With RPBE//rev-vdW-DF2, we obtain for the reaction Co(CO)3(NO)* → Co(CO)3* + NO* on Si-terminated CoSi2(111) precovered with 2.7 O per nm² (1.12 nm² cell) (remark: the surface itself rearranges; the clean surface's value is doubtful; DFT didn't follow the whole path) a difference in gas-referenced transition-state energy between the covered and clean surfaces (covered − clean) of 0.30 eV.
Calculations on the reaction Ru(C6H6)(chd)* → Ru(cyclo[CH2CHCHCHCHCH])(C6H6)* + H* on Ru(0001) precovered with 7.5 NH per nm² (1.59 nm² cell, chd: 1,3-cyclohexadiene) with r²SCAN+rVV10//rev-vdW-DF2 (remark: the same calculation in rev-vdW-DF2 missed its lab check on clean surfaces' barriers; it binds differently on the clean surface) yield a difference in gas-referenced transition-state energy between the covered and clean surfaces (covered − clean) of 0.56 eV.
With r²SCAN+rVV10//rev-vdW-DF2, we obtain for the elementary step MoO₂I₂* → MoO₂I* + I* on C-covered Mo(110) with 8.9 preadsorbed C atoms per nm² (cell cross-section 1.12 nm^2) (remark: the same calculation in rev-vdW-DF2 missed its lab check on clean surfaces' barriers; the layer has a lower arrangement that the search missed; the surface itself rearranges; the layer rearranges into a higher form than its reference, and a lower one may exist; may include a further rebuilding of the surface; the clean surface's value is doubtful; the top lies below the separated reactants or products) a difference in gas-referenced transition-state energy between the covered and clean surfaces (covered − clean) of -0.25 eV.
Calculations on the elementary step MoCl₅* → MoCl₄* + Cl* on the Si termination of tetragonal MoSi₂(112) at 7.3 nm⁻² H precoverage (cell cross-section 1.24 nm^2) with RPBE//rev-vdW-DF2 (remark: the surface itself rearranges; the layer rearranges into a higher form than its reference, and a lower one may exist; it binds differently on the clean surface) yield a difference in gas-referenced transition-state energy between the covered and clean surfaces (covered − clean) of 1.94 eV.
With optB88-vdW//rev-vdW-DF2, we obtain for the reaction Rh(acac)3* + O* → Rh(CH3C(O)CHC(CH2)O)(acac)2* + OH* on Rh(111) precovered with 5.1 O per nm² (1.57 nm² cell, acac: acetylacetonate) (remark: the same calculation in rev-vdW-DF2 missed its lab check on clean surfaces' barriers; the clean surface's cell may differ in width) a difference in gas-referenced transition-state energy between the covered and clean surfaces (covered − clean) of 1.58 eV.
With optB88-vdW//rev-vdW-DF2, we obtain for the reaction Cu(hfac)(vtms)* → Cu(vtms)* + hfac* on Al-terminated θ-CuAl2(001) precovered with 21.9 Cu per nm² (1.83 nm² cell, hfac: hexafluoroacetylacetonate, vtms: vinyltrimethylsilane, SiC5H12) (remark: the same calculation in rev-vdW-DF2 missed its lab check on clean surfaces' barriers; the saddle has no imaginary mode on a rigid slab; the surface itself rearranges; counts from the reactant's rearranged layer; the layer is metastable; it binds differently on the clean surface) a difference in gas-referenced transition-state energy between the covered and clean surfaces (covered − clean) of 1.33 eV.
With RPBE//rev-vdW-DF2, we obtain for the reaction Co(cyclo[CCHCHCHCH])* → Co* + cyclo[CCHCHCHCH]* on Co/Si-terminated CoSi(100) precovered with 15.4 Si per nm² (cell cross-section 1.17 nm^2) (remark: the barrier may be too high, as the path starts above the reactants' lowest state; the saddle has no imaginary mode on a rigid slab; the clean surface's value is doubtful) a difference in gas-referenced transition-state energy between the covered and clean surfaces (covered − clean) of -0.60 eV.
Calculations on the reaction IrF* → Ir* + F* on Ir(111) precovered with 16.5 Si per nm² (1.03 nm² cell) with rev-vdW-DF2 (remark: this method missed its lab check on clean surfaces' barriers; the layer has a lower arrangement that the search missed; the barrier may be far too high, as the path may not begin at the reactant's lowest pose; the surface itself rearranges; counts from the reactant's rearranged layer; the top may be too high, as its layer is in a higher form than the reactant's; the layer is metastable) yield a difference in gas-referenced transition-state energy between the covered and clean surfaces (covered − clean) of -2.55 eV.
With r²SCAN+rVV10//rev-vdW-DF2, we obtain for the reaction TiBr4* → TiBr3* + Br* on Si-terminated C54-TiSi2(111) precovered with 10.3 Cl per nm² (1.36 nm² cell) (remark: the same calculation in rev-vdW-DF2 missed its lab check on clean surfaces' barriers; the layer has a lower arrangement that the search missed; the saddle has no imaginary mode on a rigid slab; the surface itself rearranges; counts from the reactant's rearranged layer; the top may be too high, as its layer is in a higher form than the reactant's; may include a further rebuilding of the surface; it binds differently on the clean surface) a difference in gas-referenced transition-state energy between the covered and clean surfaces (covered − clean) of 1.31 eV.
Calculations on the formation of Al(CH₃)₂* and H* from AlH(CH₃)₂* on the Al/Ni-terminated NiAl(110) slab with CO preadsorbed at a surface density of 8.5 nm⁻² (cell cross-section 0.94 nm^2) with rev-vdW-DF2 (remark: this method missed its lab check on clean surfaces' barriers; it binds differently on the clean surface) yield a difference in gas-referenced transition-state energy between the covered and clean surfaces (covered − clean) of 1.07 eV.
With RPBE//rev-vdW-DF2, we obtain for the reaction SiH2Cl2* → SiHCl2* + H* on Ni/Si-terminated NiSi(111) precovered with 1.9 acac per nm² (1.54 nm² cell, acac: acetylacetonate) (remark: it binds differently on the clean surface; the clean surface's cell may differ in width) a difference in gas-referenced transition-state energy between the covered and clean surfaces (covered − clean) of 0.10 eV.
With rev-vdW-DF2, we obtain for the reaction SiH3N(CH3)2* → N(CH3)2* + SiH3* on Si-terminated IrSi(011) (axes b < a < c) precovered with 3.8 PF3 per nm² (cell cross-section 1.57 nm^2) (remark: this method missed its lab check on clean surfaces' barriers; only an estimate, as no saddle converged; the clean surface's value is doubtful; it binds differently on the clean surface) a difference in gas-referenced transition-state energy between the covered and clean surfaces (covered − clean) of 2.03 eV.